Computed values

bare TiN(100), surface Ti atom (bonded to 5 N, and to 2 C of the adsorbate; 0.1 Å below the adsorbate-free surface's top heavy atom) beside intact adsorbed benzaldehyde, coverage 0.86 per nm² | PBEsol ΔSCF on r2SCAN+rVV10 geometries (remark: its lab check passed, but had no case like this; its calibration, in a metal, may not carry over) | core-level Ti 2p3/2 binding energy (from the Fermi level, calibrated to one measured line) 454.89 eV
ZrMoSi (space group Pnma), r²SCAN meta-GGA geometry, axes labelled c, a, b from longest to shortest | HSE06 + Boltzmann transport with a constant mean free path (remark: not checked against measurements) | transverse orbital magnetoresistance Δρ/ρ (averaged over three axes, with field times mean free path at 100 T nm) 3.2 % | transverse orbital magnetoresistance Δρ/ρ (averaged over three axes, with field times mean free path at 1000 T nm) 85 % | longitudinal orbital magnetoresistance Δρ/ρ (averaged over three axes, with field times mean free path at 100 T nm) 1.3 % | longitudinal orbital magnetoresistance Δρ/ρ (averaged over three axes, with field times mean free path at 1000 T nm) 26 %
amorphous Ga-Zn-O with Ga:Zn = 2:1, Ga atom (bonded to 4 O at 1.82 to 1.93 Å) (the lower in coupling of 2 such), non-defective cell, melt-quench realization 2 | LAK on r2SCAN geometries (remark: such values missed their lab check; a learned potential made the glass) | quadrupole coupling C_Q of ⁷¹Ga 23.4 MHz
MoOCl2* dissociation to MoOCl* + Cl* over the hexagonal MoSi2(10-11) surface with Si termination | harmonic transition-state theory on optB88-vdW//rev-vdW-DF2 (remark: the same calculation in rev-vdW-DF2 missed its lab check on barriers) | log10 of the forward rate constant in s⁻¹ (200 °C) 2.9 | log10 of the forward rate constant in s⁻¹ (300 °C) 4.6 | log10 of the forward rate constant in s⁻¹ (400 °C) 5.9 | log10 of the backward rate constant in s⁻¹ (300 °C, per site at unit coverages) 4.5
bare monoclinic HfO2(-111), C atom (in C4H12NSi; bonded to 3 H and C; one of 3 alike) of reacted SiH2(NHtBu)2 (split into C4H12NSi (on Hf and O) and C4H10N (on Hf)), coverage 0.76 per nm² | PBEsol ΔSCF on r2SCAN+rVV10 geometries (remark: its lab check passed, but had no case like this; other products may be lower) | core-level C 1s binding energy (from the vacuum level of the adsorbate-free surface, calibrated to one measured line) 290.39 eV
a 3-atom Ta cluster on Ru(0001), lowest form found, unreacted with the surface | DFT (PBEsol) (remark: the same calculation in r2SCAN+rVV10 missed its lab check) | binding energy per atom against isolated adatoms (positive if bound) -0.08 eV | energy to detach one atom as an isolated adatom -0.05 eV | energy per atom relative to the bulk metal 0.39 eV | binding energy per atom against free atoms (positive if bound) 8.55 eV
interstitial Zn solute atom in organically modified silicate glass (SiCOH) with two methyl groups to every three Si, charge q = +2, EF − E_VBM = Eg/2, mean of the per-cell minimum-energy sites | PBEsol on r2SCAN geometries (remark: not checked against measurements; the glass is a bond-switching model) | solution energy (against bulk Zn) 3.54 eV | solution energy (against a free Zn atom) 1.96 eV
amorphous SiO2 with 4.1 F per nm², inhibitor layer of aniline (bound by aniline + F* → C6H6N* + HF), 1.45 nm² cell | HSE06-D3(BJ)//r2SCAN+rVV10 (remark: r2SCAN+rVV10 missed its lab check on layers' densities and losses; one patch of a glass that a learned potential made; the full layer is unfavourable at 200 °C and 100 Pa; the slab has a lower form; this layer may not form) | saturation coverage (until sites run out or further molecules gain over 0.5 eV less than the first) 3.4 molecules per nm²
gas-phase reaction Ge(NMe2)2(OiPr)2 → Ge(NMe2)2(OiPr) + OiPr | PBE0-D3(BJ) | Ge-O distance to the leaving ligand in the reactant 1.772 Å | total Wiberg-Mayer bond order to the leaving ligand 0.74 | relaxed force constant of the bond that breaks 365 N/m | Bader charge on the leaving ligand in the reactant -0.65 e | electronic dissociation energy to unrelaxed fragments 397 kJ/mol
Ge (Fd-3m) with Bi on 3.12% of the Ge sites (1.4×10²¹ cm⁻³), periodic array of neutral dopants, at the undoped r2SCAN lattice, no spin-orbit coupling, conduction band edge taken at L | TASK on r2SCAN geometries (remark: not checked against measurements) | band velocity relative to the undoped band's (corrected for the array's band folding, at the Fermi surface) 1 | spectral weight kept by the unfolded band (at the Fermi surface) 73 % | share of the band on Bi (at the Fermi surface) 10 % | share of the band on the replaced atom before doping (at the Fermi surface) 3.1 %
defect complex of an oxygen vacancy and an added hydrogen atom near the a-HfO2/a-In2O3 heterointerface, depth in a-In2O3 = 1.3 Å, relative to interface 1 | HISS (remark: one site in one model; one charge is only metastable; the glass itself may hold the carrier; the passivant doesn't stay bonded at the defect; its depth differs with its charge; the same calculation in HSE06 missed its lab check) | transition level above valence band of amorphous In2O3 (+3/+1) 3.36 eV
LuPtSi (space group Pnma), r²SCAN meta-GGA geometry, axes labelled c, a, b from longest to shortest | PBEsol + Boltzmann transport with a constant mean free path (remark: the same calculation in r2SCAN missed its lab check; so anisotropic that a polycrystal's value can lie far from the mean) | apparent carrier density from the size of the mean Hall coefficient at 295 K 2.69 ×10²² cm⁻³ | Hall mobility at 295 K per nm of mean free path 1.41 cm²/(V s)